electron-induced heterolytic cleavage CoOBr → CoO⁺ + Br⁻ in the gas phase by PBE0-D3(BJ)//ωB97X-D3(BJ) (remark: not checked against measurements) => 0 K thermochemical threshold energy 8.89 eV
Cl-atom loss on electron ionization of gaseous MoCl(CO)2 (products: Mo(CO)2⁺ + Cl + 2 e⁻) by B2GP-PLYP-D3(BJ)//ωB97X-D3(BJ) (remark: not checked against measurements; a ground state's spin is unsure) => 0 K thermochemical threshold energy 11.29 eV
neutral loss of CHF2 on electron ionization of gaseous CF3CHFCHF2 (products: CF3CHF⁺ + CHF2 + 2 e⁻), parent molecule: 1,1,1,2,3,3-hexafluoropropane by CCSD(T)//ωB97X-D3(BJ) => 0 K thermochemical threshold energy 13.56 eV
dissociation of an isolated SF3Cl molecule into SF2Cl and F⁻ upon capture of a free electron by r²SCAN-D4//ωB97X-D3(BJ) (remark: not checked against measurements) => 0 K thermochemical threshold energy 0.37 eV
GeH⁻ + OH channel of dissociative attachment to GeH(OH) in the gas phase by B2GP-PLYP-D3(BJ)//ωB97X-D3(BJ) (remark: not checked against measurements) => 0 K thermochemical threshold energy 3.20 eV
Fe⁺ + S + 2e⁻ channel of gas-phase FeS electron ionization by r²SCAN-D4//ωB97X-D3(BJ) (remark: not checked against measurements; a ground state's spin is unsure) => 0 K thermochemical threshold energy 11.65 eV
neutral loss of CHF on electron ionization of gaseous CF3CHF (products: CF3⁺ + CHF + 2 e⁻), parent molecule: 1,2,2,2-tetrafluoroethyl radical by B2GP-PLYP-D3(BJ)//ωB97X-D3(BJ) (remark: not checked against measurements) => 0 K thermochemical threshold energy 12.98 eV
gas-phase dissociative electron attachment e⁻ + Sb(NMe2)3 → Sb(NMe2)2 + NMe2⁻ by PBE0-D3(BJ)//ωB97X-D3(BJ) (remark: not checked against measurements) => 0 K thermochemical threshold energy 1.81 eV
the gas-phase dissociative electron attachment e⁻ + Ti(NH2)4 → Ti(NH2)3 + NH2⁻ by B2GP-PLYP-D3(BJ)//ωB97X-D3(BJ) (remark: not checked against measurements) => 0 K thermochemical threshold energy 3.08 eV
neutral loss of CO on electron ionization of gaseous ZnCl2(CO) (products: ZnCl2⁺ + CO + 2 e⁻) by CCSD(T)//ωB97X-D3(BJ) (remark: not checked against measurements) => 0 K thermochemical threshold energy 11.93 eV
dissociative electron attachment to gas-phase OsOF4 yielding OsF4⁻ + O by B2GP-PLYP-D3(BJ)//ωB97X-D3(BJ) (remark: not checked against measurements) => 0 K thermochemical threshold energy 1.07 eV
process WFCl3(g) + e⁻ → WFCl2(g) + Cl⁺(g) + 2e⁻ by CCSD(T)//ωB97X-D3(BJ) (remark: not checked against measurements) => 0 K thermochemical threshold energy 16.60 eV
electron-induced heterolytic cleavage Ge(O)H → GeH⁺ + O⁻ in the gas phase by r²SCAN-D4//ωB97X-D3(BJ) (remark: not checked against measurements) => 0 K thermochemical threshold energy 11.30 eV
dissociation of an isolated ZrClI molecule into ZrI and Cl⁻ upon capture of a free electron by r²SCAN-D4//ωB97X-D3(BJ) (remark: not checked against measurements; a ground state's spin is unsure) => 0 K thermochemical threshold energy 1.68 eV
process NiBr2(g) + e⁻ → NiBr(g) + Br⁺(g) + 2e⁻ by B2GP-PLYP-D3(BJ)//ωB97X-D3(BJ) (remark: not checked against measurements) => 0 K thermochemical threshold energy 14.30 eV
H-atom loss on electron ionization of gaseous C2HF5 (products: C2F5⁺ + H + 2 e⁻), parent molecule: pentafluoroethane by ωB97M-V//ωB97X-D3(BJ) => 0 K thermochemical threshold energy 13.51 eV
gas-phase ion-pair formation e⁻ + InMeCl → InMe⁺ + Cl⁻ + e⁻ by PBE0-D3(BJ)//ωB97X-D3(BJ) (remark: not checked against measurements) => 0 K thermochemical threshold energy 6.61 eV
gas-phase dissociative electron attachment e⁻ + S(OH)(OiPr) → S(OH)⁻ + OiPr by CCSD(T)//ωB97X-D3(BJ) (remark: not checked against measurements) => 0 K thermochemical threshold energy 1.26 eV
Cl-atom loss on electron ionization of gaseous IrClBr2 (products: IrBr2⁺ + Cl + 2 e⁻) by B2GP-PLYP-D3(BJ)//ωB97X-D3(BJ) (remark: not checked against measurements; a ground state's spin is unsure) => 0 K thermochemical threshold energy 12.12 eV
dissociative electron attachment to gas-phase InH(NH2)2 yielding In(NH2)2⁻ + H by CCSD(T)//ωB97X-D3(BJ) (remark: not checked against measurements) => 0 K thermochemical threshold energy 1.17 eV
BF(NH2)⁻ + NH2 channel of dissociative attachment to BF(NH2)2 in the gas phase by CCSD(T)//ωB97X-D3(BJ) (remark: not checked against measurements) => 0 K thermochemical threshold energy 5.07 eV
the gas-phase dissociative electron attachment e⁻ + PFBr2 → PBr2 + F⁻ by ωB97M-V//ωB97X-D3(BJ) (remark: not checked against measurements) => 0 K thermochemical threshold energy 1.61 eV
the gas-phase dissociative electron attachment e⁻ + HfO(OH) → HfO⁻ + OH by ωB97M-V//ωB97X-D3(BJ) (remark: not checked against measurements) => 0 K thermochemical threshold energy 4.08 eV
gas-phase dissociative electron attachment e⁻ + VCl3(SMe) → VCl3 + SMe⁻ by ωB97M-V//ωB97X-D3(BJ) (remark: not checked against measurements; far from the other functionals) => 0 K thermochemical threshold energy 0.21 eV
formation of the loosely bound complex ClNO⁻ and a free O atom by DEA to ClNO2 in the gas phase by r²SCAN-D4//ωB97X-D3(BJ) (remark: not checked against measurements) => 0 K thermochemical threshold energy 1.27 eV
gas-phase ion-pair formation e⁻ + n-C3F7OCF=CF2 → CF2OCFCF2⁺ + C2F5⁻ + e⁻, parent molecule: perfluoro(propyl vinyl ether) by B2GP-PLYP-D3(BJ)//ωB97X-D3(BJ) (remark: not checked against measurements) => 0 K thermochemical threshold energy 9.97 eV
gas-phase ion-pair formation e⁻ + Ir(allyl) → Ir⁻ + allyl⁺ + e⁻ by PBE0-D3(BJ)//ωB97X-D3(BJ) (remark: not checked against measurements; includes a large, rough spin-orbit shift) => 0 K thermochemical threshold energy 9.78 eV
the gas-phase dissociative ionization e⁻ + WO2(OiPr)2 → WO2(OiPr) + OiPr⁺ (rearranged) + 2 e⁻ by ωB97M-V//ωB97X-D3(BJ) (remark: not checked against measurements) => 0 K thermochemical threshold energy 10.28 eV
the gas-phase dissociative ionization e⁻ + V(NMe2) → V⁺ + NMe2 + 2 e⁻ by ωB97M-V//ωB97X-D3(BJ) (remark: not checked against measurements; unsure, as CCSD(T) disagrees) => 0 K thermochemical threshold energy 9.41 eV
gas-phase dissociative ionization e⁻ + SiMe2(NCO) → SiMe2⁺ + NCO + 2 e⁻ by ωB97M-V//ωB97X-D3(BJ) (remark: not checked against measurements) => 0 K thermochemical threshold energy 11.69 eV
EI fragmentation Ta(OH)4 + e⁻ → [OH]⁺ + Ta(OH)3 + 2e⁻ (gas phase) by ωB97M-V//ωB97X-D3(BJ) (remark: not checked against measurements) => 0 K thermochemical threshold energy 17.34 eV
gas-phase dissociative electron attachment e⁻ + MoMeCl2 → MoMeCl + Cl⁻ by ωB97M-V//ωB97X-D3(BJ) (remark: not checked against measurements) => 0 K thermochemical threshold energy 0.49 eV